{"compound": "Eu2PdIn8", "space_group": "P4/mmm", "method": "PBE+U", "a-axis lattice constant [angstrom]": 4.776, "unit-cell parameter c [angstrom]": 12.57}
{"compound": "SrCaSn2O6", "space_group": "Fm-3m", "system": "at 2.5 GPa", "method": "GGA-PBEsol", "a-axis lattice constant [angstrom]": 8.030, "calculated density [g/cm^3]": 5.914, "mean distance to the closest neighbouring atom [angstrom]": 2.174, "distance from tin to the closest atom in its first coordination shell [angstrom]": 2.008, "longest Sn–X distance (X = first-shell neighbor) [angstrom]": 2.008, "volumetric strain [%]": -1.484}
{"compound": "Ge4OS3", "space_group": "Pm", "system": "[010] axis strained uniaxially by -1.6%", "method": "rev-vdW-DF2", "a-axis lattice constant [angstrom]": 4.487, "lattice constant b [angstrom]": 3.457, "unit-cell parameter c [angstrom]": 10.22, "calculated density [g/cm^3]": 4.225, "mean distance to the closest neighbouring atom [angstrom]": 2.258, "distance from germanium to the closest atom in its first coordination shell [angstrom]": 1.971}
{"compound": "SnSi3Ge4", "space_group": "Cm", "system": "Cm order with 33% unlike pairs", "method": "GGA-PBE", "a-axis lattice constant [angstrom]": 26.67, "lattice constant b [angstrom]": 4.066, "unit-cell parameter c [angstrom]": 7.059, "calculated density [g/cm^3]": 4.299, "mean distance to the closest neighbouring atom [angstrom]": 2.449, "conventional-cell β [deg]": 95.08}
{"compound": "ordered Zr0.8Hf0.2O2", "space_group": "R-3m", "system": "+2% equibiaxial strain in (0001)", "method": "GGA-PBEsol", "a-axis lattice constant [angstrom]": 3.649, "unit-cell parameter c [angstrom]": 42.80, "calculated density [g/cm^3]": 7.099, "mean distance to the closest neighbouring atom [angstrom]": 2.160, "distance from hafnium to the closest atom in its first coordination shell [angstrom]": 2.147, "longest Hf–X distance (X = first-shell neighbor) [angstrom]": 2.214}
{"compound": "Cd5ZnS6", "space_group": "R3", "system": "-1% biaxial strain in the (0001) plane", "method": "GGA-PBEsol", "a-axis lattice constant [angstrom]": 6.977, "unit-cell parameter c [angstrom]": 20.07, "calculated density [g/cm^3]": 4.826, "mean distance to the closest neighbouring atom [angstrom]": 2.430, "distance from zinc to the closest atom in its first coordination shell [angstrom]": 2.332, "longest Zn–X distance (X = first-shell neighbor) [angstrom]": 2.345}
{"compound": "B5P3As2", "space_group": "R3m", "system": "+3% biaxial strain in the (0001) plane", "method": "r²SCAN", "a-axis lattice constant [angstrom]": 3.376, "unit-cell parameter c [angstrom]": 39.94, "calculated density [g/cm^3]": 3.752, "mean distance to the closest neighbouring atom [angstrom]": 2.002, "distance from phosphorus to the closest atom in its first coordination shell [angstrom]": 1.952, "longest P–X distance (X = first-shell neighbor) [angstrom]": 2.048}
{"compound": "TiPbCl6", "space_group": "R3", "method": "rev-vdW-DF2", "a-axis lattice constant [angstrom]": 6.797, "calculated density [g/cm^3]": 3.531, "mean distance to the closest neighbouring atom [angstrom]": 2.418, "distance from chlorine to the closest atom in its first coordination shell [angstrom]": 2.339, "longest Cl–X distance (X = first-shell neighbor) [angstrom]": 2.380}
{"compound": "ordered Mg0.5Hg0.5Te", "space_group": "P4/mmm", "method": "r²SCAN", "a-axis lattice constant [angstrom]": 4.263, "unit-cell parameter c [angstrom]": 6.056, "calculated density [g/cm^3]": 7.244, "mean distance to the closest neighbouring atom [angstrom]": 3.014}
{"compound": "AgInAsCl", "space_group": "I212121", "system": "-1% biaxial strain in the (001) plane", "method": "GGA-PBEsol", "a-axis lattice constant [angstrom]": 6.066, "lattice constant b [angstrom]": 6.487, "unit-cell parameter c [angstrom]": 10.98, "calculated density [g/cm^3]": 5.118, "mean distance to the closest neighbouring atom [angstrom]": 2.561, "distance from chlorine to the closest atom in its first coordination shell [angstrom]": 2.687}
{"compound": "Al2YLaO6", "space_group": "P4/mmm", "system": "+3% equibiaxial strain in (001)", "method": "GGA-PBE", "a-axis lattice constant [angstrom]": 5.496, "unit-cell parameter c [angstrom]": 3.691, "calculated density [g/cm^3]": 5.626, "mean distance to the closest neighbouring atom [angstrom]": 2.052, "distance from oxygen to the closest atom in its first coordination shell [angstrom]": 1.846, "longest O–X distance (X = first-shell neighbor) [angstrom]": 1.944}
{"compound": "ordered Hf0.2Ti0.8N", "space_group": "Immm", "system": "16 GPa", "method": "GGA-PBE", "a-axis lattice constant [angstrom]": 2.998, "lattice constant b [angstrom]": 4.247, "unit-cell parameter c [angstrom]": 15.00, "calculated density [g/cm^3]": 7.650, "mean distance to the closest neighbouring atom [angstrom]": 2.096, "distance from nitrogen to the closest atom in its first coordination shell [angstrom]": 2.083}